ZrTi2Mn (P4/mmm, No. 123), (110) surface plane, 8.5 Å thick layer; HSEsol (remark: doubtful: it includes the strain energy of another functional's geometry); surface energy γ 2.21 J/m²
Sc4NbCo5 (P4/mmm, No. 123), (110) surface plane, 8.7 Å thick layer; HISS; computed bandgap energy 0.00 eV
Ti6CoS2 (P-62m, No. 189); MACE-MPA-0 (machine-learned potential); mean atomic volume 14.4 Å³ per atom
CaZrTi2O7 (C2, No. 5), phosphorus on the oxygen site (P_O) (site 3 of 4), 1/21 substitution; HSEsol; computed widest gap in the density of states around EF 1.819 eV; computed gap between the highest occupied and lowest unoccupied levels 1.819 eV; cell spin magnetic moment 1 μ_B; largest single-site spin moment (m_max) 0.460 μ_B